Computed values

isolated system of one neutral magnesium atom and one neutral bismuth atom, lowest-lying state found, rV(r)/(Z_1Z_2) in atomic units | scalar-relativistic r²SCAN (remark: not checked against measurements; lacks spin-orbit coupling, which matters here) | screening function at r = 1 Å: 0.00920 | screening function at r = 1.1 Å: 0.00659 | screening function at r = 1.2 Å: 0.00480 | screening function at r = 1.3 Å: 0.00354 | screening function at r = 1.4 Å: 0.00265 | screening function at r = 1.5 Å: 0.00199
low-cristobalite SiO2(101) (single-silanol coverage: 4.9 nm⁻²), loss peak (mostly the O-H stretch of weakly hydrogen-bonded OH bonded to Si) in the infrared difference spectrum (after less before, reacting groups only, field normal to the surface, 20 cm-1 line width) of the step O-H* + HfCl4 → O-HfCl3* + HCl, in-plane cell area of 1.6 nm² | r²SCAN+rVV10 (remark: such values missed their lab check in r2SCAN+rVV10; the product may have lower forms) | harmonic frequency: 3696 cm-1
bulk Si (Fd-3m) containing As_Si defects at a site fraction of 1.85% (9.2×10²⁰ cm⁻³), neutral dopants in a periodic supercell, undoped r2SCAN lattice parameters, without SOC | TASK on r²SCAN geometries (remark: the same calculation in HSE06 missed its lab check) | calculated dopant-induced band-gap change ΔE_g between host-derived band edges: -0.020 eV
bare TiN(100), reaction Ru(EtCp)2 → C14H17Ru* + H* (by C-H scission, on the surface's metal atoms; Ru(EtCp)2 = bis(ethylcyclopentadienyl)ruthenium) at a full inhibitor layer of CF3COOH (bound by CF3COOH → C2O2F3* + ½ H2; 5.6 per nm²), 1.78 nm² cell, gas at 10 Pa | transition-state theory on optB88-vdW//r²SCAN+rVV10 (remark: not checked against measurements; from a constrained structure, not a true saddle; the final products' energy is unknown; with estimated vibrations) | log10 of the net rate per site in s⁻¹ at 150 °C, for this reaction in the absence of competing ones: -39.3 | log10 of the net rate per site in s⁻¹ at 250 °C, for this reaction in the absence of competing ones: -32.0 | log10 of the net rate per site in s⁻¹ at 350 °C, for this reaction in the absence of competing ones: -27.0
oxygen vacancy (V_O) close to the interface between amorphous Al2O3 and amorphous InGa3Zn2O8, 5.1 Å into the amorphous Al2O3 from interface 2, total charge 0, reaction: the O vacancy + H2 → 2 H on its cations | HISS (remark: one path at one site in one model; not checked against measurements) | reverse barrier: 2.07 eV
the gas-phase dissociative ionization e⁻ + AlH2(NEt2) → AlH2⁺ + NEt2 + 2 e⁻ | r²SCAN-D4//ωB97X-D3(BJ) (remark: not checked against measurements) | 0 K thermochemical limit for the reaction: 10.99 eV
Ti-doped antipolar orthorhombic Pbca Hf0.5Zr0.5O2 with 6.25% of the cation sites occupied by Ti, in-plane lattice fixed to the polar phase's (001) plane at -1% biaxial strain, most stable orientation of this phase, one Hf15Zr15Ti2O64 special quasirandom structure | r²SCAN+rVV10 | effective number of nearest neighbors of O: 3.4 | mean bond length at O sites: 2.124 Å
BF_ads → B_ads + F_ads on the (110) surface of tungsten | RPBE//rev-vdW-DF2 | activation energy (E_a) relative to the adsorbed reactant state: 1.47 eV
single Fe atom on free-standing ML h-BN with an B-rich 5-7 tilt grain boundary (B-B bonds, misorientation 21.8°) | RPBE on r²SCAN+rVV10 geometries (remark: not checked against measurements; assumes that the spin changes freely) | through-layer migration barrier for an atom landing on the upper face, relative to its landing site: 1.49 eV | E_b(bottom→top) through the sheet, referenced to the landing site: 1.09 eV
pristine anatase TiO2(101), surface Ti atom (bonded to 5 O, and to O of the adsorbate; 0.8 Å below the adsorbate-free surface's top heavy atom) beside reacted MoOCl4 (split into Cl3MoO (on O and Ti) and Cl (on Ti)), coverage = 0.86/nm2 | PBEsol ΔSCF on r²SCAN+rVV10 geometries (remark: its lab check passed, but had no case like this; other products may be lower; less sure for a transition metal in a compound) | Ti 2p3/2 BE shift from the substrate signal: -0.14 eV
the gas-phase dissociative ionization e⁻ + Mo(MeCp)(CO)2 → Mo(CO)2 + MeCp⁺ + 2 e⁻ | PBE0-D3(BJ)//ωB97X-D3(BJ) (remark: not checked against measurements; a ground state's spin is unsure) | 0 K thermochemical limit for the reaction: 12.18 eV
dissociation of Al(N(CH3)2)2(Me-amd)* into Al(N(CH3)2)2* and Me-amd* on Al/Ni-terminated NiAl(110), Me-amd: N,N'-dimethylacetamidinate | RPBE//rev-vdW-DF2 (remark: this method puts whole depositions too far uphill) | reaction energy relative to isolated adsorbed species, without coadsorbate interactions: -0.19 eV
otherwise H-saturated Si(001)-2×1 with in-plane strain ε∥ = −1.5%, reaction Cl* + H* → HCl(g) (recombinative desorption; both atoms leave one Si atom) with both atoms from the first of two neighbouring top atoms that aren't dimerised (SiH-Cl and SiH-H), A = 2.29 nm² per surface cell | transition-state theory on ωB97M-V//r²SCAN+rVV10 (remark: r2SCAN+rVV10 missed its lab check on barriers) | log₁₀ of the first-order rate constant for barrier crossing at 400 °C, in s⁻¹: -7.5 | log₁₀ of the first-order rate constant for barrier crossing at 600 °C, in s⁻¹: -2.6 | log₁₀ of the first-order rate constant for barrier crossing at 800 °C, in s⁻¹: 0.5 | log₁₀ of the first-order rate constant for barrier crossing at 1000 °C, in s⁻¹: 2.7
the reaction MoOI3* → MoOI2* + I* on Mo(321) | harmonic transition-state theory on rev-vdW-DF2 (remark: this method missed its lab check on barriers; a bond is so stretched that an adsorbate may be little more than its pieces; the barrier may be too low, as DFT didn't follow the whole path) | log10 of the reverse rate constant in s⁻¹ at 300 °C, per site at unit coverages: 3.5
charge-compensated Mg-doped tetragonal ZrO2 (P42/nmc) with Mg on 3.12% of cation sites and vacancies on 1.56% of O sites, in-plane lattice fixed to the polar phase's (001) plane at 0% biaxial strain, most stable orientation of this phase, one Zr31MgO63 special quasirandom structure | DFT (LDA) (remark: the same calculation in r2SCAN+rVV10 missed its lab check) | film energy relative to the polar orthorhombic phase (Pca2_1) film: 11.1 meV per formula unit
formation of the [NbO(O2)(OH)2(H2O)2]⁻ anion by H⁺ release from aqueous [NbO(O2)(OH)(H2O)3], ligand, in any protonation state: peroxide | ωB97M-V/SMD//B3LYP-D4 with no outer waters and a literature proton hydration energy (remark: this method missed its lab check; the method's mean absolute error on like measurements is 4.1 log units) | acid ionization constant (pK_a) at 25 °C: 3.3 | Δ_rG° at 25 °C: 18.9 kJ/mol
conversion of the ring species cyclo[CH2CH2CH2CHCH]* to cyclo[CH2CH2CHCHCH]* with release of H* onto Al/Co-terminated CoAl(110) | r²SCAN+rVV10//rev-vdW-DF2 (remark: not checked against measurements; the slab's lower magnetic state isn't used) | reaction energy relative to isolated adsorbed species, without coadsorbate interactions: -0.18 eV
subsurface O interstitial at the Si-terminated C54 TiSi2(111) surface, axes a < b < c, the most weakly bound atom of an adsorbed layer of 10.3 O atoms/nm² (7 per cell), with the others left on the surface, most stable site up to 2.15 Å deep | rev-vdW-DF2 (remark: the clean surface is partly reconstructed; metastable, as a structure with another adatom moved lies lower) | h_O above the clean-surface top atomic plane: -1.81 Å | shortest d(O–Si): 1.80 Å | shortest d(O–Ti): 2.05 Å | distance from O to its nearest O neighbor in the adlayer: 2.63 Å | Bader effective charge of O: -1.54 e
solid Sn(C5H11)2Cl2 (C5H11 has SMILES [CH2-]CCCC), molecular crystal, space group P212121, 4 formula units per primitive cell, an ordered model of a disordered crystal | rev-vdW-DF2 | average length of the Sn–Cl bonds: 2.474 Å | average length of the Sn–C bonds: 2.169 Å | shortest intermolecular Cl···H distance: 2.70 Å | shortest intermolecular hydrogen–hydrogen contact distance: 2.13 Å | shortest intermolecular Cl···C distance: 3.50 Å | shortest intermolecular Sn···Cl distance: 3.10 Å
non-crystalline In-Zn oxide of metal composition In:Zn = 1:5, O atom (bonded to 5 Zn at 1.90 to 2.29 Å), non-defective cell, melt-quench realization 2 | DFT (r2SCAN) (remark: such values missed their lab check; a learned potential made the glass) | ¹⁷O NMR quadrupolar coupling parameter C_Q: 1.32 MHz | quadrupolar asymmetry parameter η_Q: 0.71
the gas-phase dissociative ionization e⁻ + Sc(SiH3)Cl2 → ScCl2⁺ + SiH3 + 2 e⁻ | CCSD(T)//ωB97X-D3(BJ) (remark: not checked against measurements) | 0 K thermochemical limit for the reaction: 9.60 eV
InGaZnO4 in a low-density amorphous state at 5.53 g/cm³, O atom (bonded to 1 Ga and 3 Zn; 3.91 Å from the defect) at interstitial H (charge +1; as a hydroxyl; nearest metals Ga at 2.3 Å, Zn at 2.6 Å, Zn at 2.9 Å, Zn at 3.6 Å and Zn at 3.6 Å) | LAK on r²SCAN geometries (remark: such values missed their lab check; a learned potential made the glass; includes a lasting rearrangement of the glass) | ¹⁷O NMR quadrupolar coupling parameter C_Q: 1.68 MHz
an isolated pair of neutral Ge and Rb atoms, lowest electronic state found, spin-unrestricted | scalar-relativistic Hartree-Fock (remark: unlike r2SCAN's) | net number of unpaired electrons at 0.8 Å: 3
one carbon atom incorporated on the cobalt sublattice of CoSi2 at 3.8 Å below the silicon-terminated (111) face | r²SCAN+rVV10 on rescaled rev-vdW-DF2 geometries (remark: the same calculation in rev-vdW-DF2 missed its lab check on pure metals; the thin clean slab is slightly more stable with its upper planes slid) | formation energy of substitutional C from gaseous CH4, yielding 2 H2(g) and ferromagnetic bulk Co: 4.30 eV